First-principles data

Calculations on the (101) surface of RuPt5 [P4/mmm] (8.0 Å thin film) with v2-sregTM yield an E_vac − E_F of 5.35 eV.
With r²SCAN, we obtain for the (100) surface of Hf5TiN5 [C2/m] (14.1 Å film) an E_vac − E_F of 3.31 eV.